Simulation summary

compound	space group	case	theory	remark	result
Ti12GeW2O32	Fmmm	-	r²SCAN+rVV10	-	B_0 211 GPa
tetragonal Ti2Nb3S2	I4/mmm, No. 139	-	r²SCAN	-	cell volume per atom 17 Å^3/atom
orthorhombic La3CSb	Pnma, No. 62	(101)-oriented surface	r²SCAN	-	workfunction 2.8 eV
orthorhombic B3ON2F	Pnnm, No. 58	-	r²SCAN+rVV10	-	calculated band-gap energy 5.5 eV
tetragonal Ca4GaGe	P4/mmm, No. 123	-	r²SCAN	-	maximum local moment m_max 0.32 Bohr magnetons; μ_0M_s 0.06 T; unsigned degree of spin polarisation at E_F 64 %; energy gain of the FM state over the most stable alternative spin configuration 9 meV per magnetic atom
hexagonal Zr5Ge4	P6_3/mcm, No. 193	-	r²SCAN	-	magnetic moment 0.0 μ_B/atom
monoclinic Ga6SbBr6Cl5	C2, No. 5	-	rev-vdW-DF2	-	density 3.59 g/cm³
Zn19Hf3Zr16NbN40	Cm	-	r²SCAN	-	density 6.62 g/cm³; formation energy with respect to competing phases 36 meV per atom; atomisation energy per atom 5.35 eV/atom
orthorhombic ScNi3	Pmc2_1, No. 26	(021)-oriented surface	r²SCAN	-	surface energy 2.0 J/m^2
Ac2HfS5	Pnma	(011) surface	r²SCAN	-	surface energy 0.6 J/m^2
monoclinic Ba4SrH4(CN2)3	C2/m, No. 12	-	r²SCAN	-	cell volume per atom 20 Å^3/atom
tetragonal BaSr2BiI2Br	P4/mmm, No. 123	-	r²SCAN	-	cell volume per atom 45 Å^3/atom
monoclinic BaSr4O5	C2/m, No. 12	-	r²SCAN+rVV10	-	E_f -3.0 eV/atom
monoclinic Gd8Ta7WO32	C2, No. 5	-	r²SCAN	-	density 8.83 g/cm³; formation energy with respect to competing phases 8 meV per atom; atomisation energy per atom 7.33 eV/atom
FeIrTa2O8	Cmm2	-	r²SCAN+U	the magnetic order is undecided	maximum local moment m_max 3.96 Bohr magnetons; μ_0M_s 0.09 T; unsigned degree of spin polarisation at E_F 96 %; energy gain of the FM state over the most stable alternative spin configuration -53 meV per magnetic atom
Ba39RuO40	P4/m	-	r²SCAN	-	shear modulus of elasticity 34 GPa; Young's modulus of elasticity 89 GPa
tetragonal LiHg2InS4	I-4, No. 82	(100)-oriented surface	r²SCAN+rVV10	-	surface energy 0.7 J/m^2
trigonal Cd(OH)Cl	P-3m1, No. 164	-	r²SCAN	-	B_0 23 GPa
monoclinic MnPd5Cd4	P2/m, No. 10	-	r²SCAN	-	shear modulus of elasticity 46 GPa; Young's modulus of elasticity 123 GPa
orthorhombic Rh2Al5	Ibam, No. 72	-	r²SCAN	-	density 5.48 g/cm³; formation energy with respect to competing phases 109 meV per atom; atomisation energy per atom 4.81 eV/atom; DOS at the Fermi level 0.29 per eV per atom
monoclinic LiCo2Ni6Ga9As2	P2/m, No. 10	-	GGA-PBEsol	-	E_f -0.4 eV/atom
Ba4NbBi4	P42/nmc	-	r²SCAN+rVV10	-	maximum local moment m_max 0.56 Bohr magnetons; μ_0M_s 0.03 T; energy gain of the FM state over the most stable alternative spin configuration 42 meV per magnetic atom
tetragonal Mg4CdTe5	I-4, No. 82	-	r²SCAN+rVV10	-	B_0 39 GPa
tetragonal Na7O3(OH)	P4/nmm, No. 129	(001)-oriented surface	the study of adsorption in BEEF-vdW (on RPBE's structures)	-	BEEF-vdW ensemble standard deviation of the H2O adsorption energy 0.23 eV